- Si(100)-(2×1), with one F on each dimer atom, etch step F2(g) → F (on a further Si) + F (on a further Si and a further Si), with the surface's Si-Si parted (the first reaction of F2 near the Si-Si back bond of (*Si)SiF3; once the site has reacted with 2 F2), 1.18 nm² cell: r²SCAN+rVV10 (remark: not checked against measurements) adsorption energy before reaction (negative if bound) -0.15 eV, energy of the product relative to the separated reactants -5.87 eV
- gas-phase EI fragmentation WF4Cl + e⁻ → [WF4]⁺ + Cl + 2e⁻: PBE0-D3(BJ)//ωB97X-D3(BJ) (remark: not checked against measurements) 0 K thermochemical limit for the reaction 12.20 eV